Simulation summary

crystal  case  method  remark  ΔE_B(C 1s) vs. C bonded to H, 2 C and Hf in HfCp(NMe2)3(g) [eV]
hydroxylated m-HfO₂(001) slab with 7.6 bridge-bonded OH per nm² of surface  C atom (bonded to H, 2 C and Hf, and to Hf of the surface) of intact adsorbed HfCp(NMe2)3, coverage 0.95 × 10¹⁴ cm⁻²  PBEsol ΔSCF on r2SCAN+rVV10 geometries  not checked against measurements; partly dissociated, with a bond stretched by over 18%; at best metastable, as a reacted form is lower  -1.21